Simulation summary

[PBEsol ΔSCF on r²SCAN+rVV10 geometries] clean In0.5Ga0.5As(110) surface, C atom (bonded to 3 F and C; one of 2 alike) of intact adsorbed hexafluoroacetylacetone (enol), coverage 0.69 per nm² (remark: its lab check passed, but had no case like this; the alloy is an ordered stand-in; less sure, as electrons probably drifted into a level that the hole pulls down): C 1s core ionization energy (relative to the vacuum level of the surface with no adsorbate, calibrated using one experimental peak) = 296.42 eV
[PBEsol ΔSCF on r²SCAN+rVV10 geometries] (101) surface of α-cristobalite SiO2 with a single-silanol density of 4.9 nm⁻², C atom (in C10H10O3Y; bonded to H, 2 C and Y; C-C 1.41 to 1.42 Å, C-Y 2.61 Å; one of 7 alike) of the adsorbed product of the step O-Y(C5H5)2* + O3 → O-Y(C5H5)(C5H5O3)* (earlier: YCp3 binds at O-H and loses Cp as CpH), coverage 0.61 per nm² (remark: its lab check passed, but had no case like this; the product may have lower forms): C 1s core ionization energy (relative to the vacuum level of the surface with no adsorbate, calibrated using one experimental peak) = 289.59 eV
[PBEsol ΔSCF on r²SCAN+rVV10 geometries] clean β-Ga2O3(010) surface, C atom (bonded to 3 H and Si; C-Si 1.88 Å) of intact adsorbed SiMe2(NMe2)2, coverage 0.73 per nm² (remark: its lab check passed, but had no case like this; the surface is metastable, as it has a lower form; at best metastable, as a reacted form is lower): C 1s core ionization energy (relative to the vacuum level of the surface with no adsorbate, calibrated using one experimental peak) = 291.10 eV
[PBEsol ΔSCF on r²SCAN+rVV10 geometries] a-Ta2O5 functionalized with OH at 4.7 groups/nm², C atom (in C9H17N2Zr; bonded to H, 2 C and Zr; one of 5 alike) of the adsorbed product of the step O-H* + ZrCp(NMe2)3 → O-Zr(C5H5)(NMe2)2* + HNMe2, coverage 0.79 per nm² (remark: its lab check passed, but had no case like this; one small patch, and a learned potential made the glass; the surface is metastable, as it has a lower form; the product may have lower forms): C 1s core ionization energy (relative to the vacuum level of the surface with no adsorbate, calibrated using one experimental peak) = 289.61 eV
[PBEsol ΔSCF on r²SCAN+rVV10 geometries] bare (-111) surface of monoclinic ZrO2, C atom (bonded to 3 H and N; C-N 1.45 Å; one of 7 alike) of intact adsorbed Zr(NMe2)4, coverage 0.75 per nm² (remark: its lab check passed, but had no case like this; at best metastable, as a reacted form is lower): C 1s core ionization energy (relative to the vacuum level of the surface with no adsorbate, calibrated using one experimental peak) = 290.49 eV
[PBEsol ΔSCF on r²SCAN+rVV10 geometries] silicon (100) surface in the 2×1 reconstruction with one fluorine atom bonded to each dimer atom, C atom (in C4F5; bonded to 2 F and C; C-F 1.30 to 1.31 Å, C-C 1.34 Å) of reacted hexafluorobutadiene (split into C4F5 (on Si) and F (on Si)), coverage 0.85 per nm² (remark: its lab check passed, but had no case like this; other products may be lower; less sure, as electrons probably drifted into a level that the hole pulls down): C 1s core ionization energy (relative to the vacuum level of the surface with no adsorbate, calibrated using one experimental peak) = 295.05 eV
[r²SCAN ΔSCF on r²SCAN+rVV10 geometries] (2×2)-O/Ru(0001) (0.25 ML, hcp hollow), C atom (in a molecule with no bond to the surface; bonded to 3 H and Si; 3.2 Å above the adsorbate-free surface's top heavy atom; one of 2 alike) of intact adsorbed SiMe3(OMe), coverage 0.99 per nm² (remark: its lab check passed, but had no case like this; the hole is probably overscreened in this small cell): C 1s binding energy (referenced to the Fermi level, calibrated to one measured line) = 284.50 eV
[PBEsol ΔSCF on r²SCAN+rVV10 geometries] β-Si3N4 (0001) with surface densities of 6.0 nm⁻² for OH and 6.0 nm⁻² for NH, C atom (in C11H24N3Zr; bonded to 3 H and N; one of 6 alike) of reacted ZrCp(NMe2)3 (turned into C11H24N3Zr (with H from the slab, on O)), coverage 0.67 per nm² (remark: its lab check passed, but had no case like this; the surface is metastable, as it has a lower form; other products may be lower): C 1s core ionization energy (relative to the vacuum level of the surface with no adsorbate, calibrated using one experimental peak) = 290.61 eV